Calculated properties

crystal  space group  system  functional  frequency of the lowest Γ-point optical mode (negative values denote imaginary frequencies) [cm-1]
Fe3CdSn  R3m  -  PET-OMat-S (machine-learned potential)  67.25
Mo2Al  I4/mmm  -  PET-OMat-S (machine-learned potential)  173.2
antifluorite Li2Te  Fm-3m  +2.25% uniaxial strain along [001], other dimensions held  rSCAN  237.0
γ-InSe  #160  -  PET-MAD-S 1.6+D3(BJ) (machine-learned potential)  36.40